DFT results

Compound, Space group, Method, Enthalpy of formation [eV atom⁻¹]
hexagonal SmHS, #194, r²SCANh, -1.83
rhombohedral calcium lutetium hafnium nitride (CaLuHf2N4), #166, r2SCAN, -1.94
trigonal Pt2Al3O6H, #164, r²SCAN+D4, -2.33
orthorhombic tantalum tungsten boride (Ta2W2B), #63, r2SCAN, -0.41
monoclinic copper nickel oxide (CuNi6O12), #12, r2SCAN, -0.89
Li3Zn2Sn4, P63/mmc, r2SCAN, -0.16
rhombohedral ThMo6Se2S6, #148, r2SCAN, -1.01
tetragonal AgCuHgSnTe4, #82, r²SCAN+rVV10, -0.15